Calculations on Mg2Cd2CaZnSe6 (Cm) with PBEsol yield a volume of 27 Å³/atom. Calculations on Hg6S2SeTe3 (Cm) with LDA yield a volume of 30 Å³/atom. Calculations on Mn2Lu2Ge3Si (Immm) with PBE yield a volume of 18 Å³/atom. With PBE+D3(BJ), we obtain for HfSeTe (P3m1) (at 2 GPa) a volume of 25 Å³/atom.